Calculated properties

C interstitial near the Al2O3/4H-SiC(0001) interface, 1.7 Å into the 4H-SiC from interface 2, the C face, (000-1), of 4H-SiC against Al2O3, bonded to 2 C at charge +2, bonded to 2 C + 1 Si at charge -2
functional: HSE06
remark: one site in one model; includes a wider rearrangement of the stack; the defect moves or rebonds away from this site; not converged with the cell's size; this method missed its lab check
(0/-1) charge transition level above the VBM of amorphous Al2O3: 4.15 eV
E_C − E_t (0/-1, a-Al2O3): 1.29 eV
ε(-1/-2) − E_VBM, 4H-SiC: 2.67 eV
thermodynamic charge-transition level ε(-1/-2) below the conduction-band minimum of 4H-SiC: 0.47 eV
(-1/-2) charge transition level above the VBM of amorphous Al2O3: 5.15 eV
E_C − E_t (-1/-2, a-Al2O3): 0.29 eV

RuTi (space group #221), O trapped at a vacancy of Ti, O adjacent to 1 Ru and 4 Ti, one Ru_Ti antisite formed by Ru vacating its own site, E_f(vacancy) included, O source: H2O (releasing H2), reference state for removed Ti: pure element
functional: PBEsol on rescaled r2SCAN geometries
remark: not checked against measurements
energy of solution ΔE_sol (ZPE not included): 3.44 eV
ΔE_sol (with r2SCAN ZPE correction): 3.23 eV

clean Mo(110) surface, band of the C-H stretch of CH3 bonded to N (the lower in wavenumber of 2 such; 2 modes per cell) at the reacting site before the step NMe2* → NMe* + CH3* (earlier: NMe2 is adsorbed alone), A_cell = 1.1 nm²
functional: rev-vdW-DF2
remark: not checked against measurements
out-of-plane IR intensity per cell: 11 km/mol

Ta (space group #229), interstitial H at the ⟨100⟩ edge dislocation, b = ⟨100⟩, line direction ⟨011⟩, slip plane (011), defect spacing of 9.3 Å along the line
functional: RPBE on PBEsol geometries
remark: the same calculation in r2SCAN missed its lab check
segregation energy to the dislocation, sign chosen so that positive means attraction: 0.27 eV

Sb2Te3, recoiling Sb atom, tetradymite, 140-atom cell, T = 0 K, lattice relaxed with r2SCAN+rVV10, knock-on atom with 6 Te neighbours, launched along [-0.49 -0.51 1 -0.26], 24° from pointing straight at a bonded neighbour, 1.3 Å miss distance from the Te atom 2.9 Å ahead
functional: r2SCAN molecular dynamics
remark: not checked against measurements
TDE for any surviving defect: 12.5 eV

H at an interstitial site in a-SnO2, charge +1, hydroxyl O bonded to Sn at 2.01 and 2.09 Å, next O at 1.82 Å from H
functional: r2SCAN
remark: a learned potential made the glass; this method's wavenumbers just missed their lab check
harmonic O-H stretching frequency: 3218 cm-1
bond length d(O-H): 0.992 Å
Bader charge of H: 0.63 e

a-In–Ga–Zn–O with cation ratio In:Ga:Zn = 4:1:1, O atom (bonded to 1 In and 2 Ga; 2.62 Å from the defect) at an O vacancy with one H 3.7 Å away (charge -1; as H on metal; the missing O was bonded to 4 In; the metals nearest to the vacant site are Ga at 1.7 Å, In at 1.7 Å, In at 1.8 Å, In at 3.2 Å and Zn at 3.6 Å)
functional: r2SCAN
remark: not checked against measurements; a learned potential made the glass; it may ionize in a larger cell; metals trap two of the electrons, and in HSE06 such forms are almost never as stable as charge +1; without the cell's charged background, about 0.2 eV higher per unit of positive charge; with the core hole its sign may differ
initial-state O 1s core-level shift (CLS) from the mean O binding energy in the defect-free film: -0.28 eV
initial-state O 1s core-level shift (CLS) from the same atom's binding energy in the pristine structure: 0.05 eV

(Na, In) co-doped layered hexagonal ZnO with 4.17% Na and 4.17% In on the cation sites, layers held flat, fully relaxed Zn44Na2In2O48 supercell, one special quasi-random structure
functional: HSE06 on r2SCAN+rVV10 geometries
remark: this method missed its lab check
calculated bandgap (counting any defect levels): 2.47 eV

SiH2Cl2 on Si-terminated C54 TiSi2(111) with a preadsorbed iodine density of 5.9 × 10¹⁴ atoms/cm², lateral cell area: 1.36 nm²
functional: rev-vdW-DF2
remark: this method missed its lab check on clean surfaces; the surface itself rearranges; the layer rearranges into a lower form than its reference; an adsorbed state may be short-lived; it binds differently on the clean surface
weakening of adsorption relative to the clean surface (positive if weaker): 0.06 eV

B at the Σ17 (410)[001] symmetric tilt grain boundary in fcc Cu, interstitial, 1.26 solute atoms per nm²
functional: r2SCAN + Landauer transport
remark: this method missed its lab check on pure metals' clean boundaries; may not be converged
ΔRA relative to the clean boundary: 0.033 fΩ m²
RA: 0.162 fΩ m²
average reflection probability R: 15.6 %
Landauer conductance per unit cross-sectional area: 0.9594 ×10¹⁵ S/m²

hydroxylated Al2O3(0001) of the α phase, with 15.3 bridging OH groups per nm², reaction O-H* + GeF4 → O-GeF3* + HF (first ligand exchange), lateral cell size 1.37 nm²
functional: HSE06-D3(BJ)//r2SCAN+rVV10
remark: r2SCAN+rVV10 missed its lab check on barriers
E_a from an intermediate: 0.45 eV
transition-state energy relative to the separated reactants: -1.05 eV
activation energy of the back reaction from an intermediate: 0.37 eV

gaseous La(iPr-fmd), name: (N,N'-diisopropylformamidinato)lanthanum
functional: G0W0@ωB97X-D3(BJ)//ωB97X-D3(BJ)
remark: not checked against measurements; a ground state's spin is unsure
negative of the energy of occupied level 13 relative to vacuum, counted from the highest, degenerate levels grouped: 15.2 eV
negative of the energy of occupied level 14 relative to vacuum, counted from the highest, degenerate levels grouped: 16.6 eV
negative of the energy of occupied level 15 relative to vacuum, counted from the highest, degenerate levels grouped: 18.6 eV
negative of the energy of occupied level 16 relative to vacuum, counted from the highest, degenerate levels grouped: 18.9 eV
negative of the energy of occupied level 17 relative to vacuum, counted from the highest, degenerate levels grouped: 20.2 eV
negative of the energy of occupied level 18 relative to vacuum, counted from the highest, degenerate levels grouped: 22.4 eV